PF2* dissociation to PF* + F* at the (111) surface of rhodium; rev-vdW-DF2; P-F distance in the transition state (breaking bond) 2.16 Å; magnitude of the transition state's imaginary frequency (rigid slab) 210 cm-1; net Bader charge on the adsorbate in the transition state -0.22 e; zero-point correction to the forward barrier -0.04 eV